Calculated properties

formula	system	functional	remark	log10 of the first-order rate constant for reaction of the adsorbed species, in s⁻¹, at 250 °C
amorphous HfO2 with 6.7 OH per nm²	reaction O-[C3H9Si]* + Hf(OiPr)4 → O-Hf(OiPr)3* + [C3H9Si]OiPr (Hf(OiPr)4 = tetraisopropoxohafnium) at a full inhibitor layer of (dimethylamino)trimethylsilane (bound by SiMe3(NMe2) + H* → SiC3H9* + C2H7N; 2.5 per nm²), 1.19 nm² cell, gas at 10 Pa	transition-state theory on HSE06-D3(BJ)//r2SCAN+rVV10	not checked against measurements; crowded by its periodic images; one patch of a glass that a learned potential made; with estimated vibrations	-5.0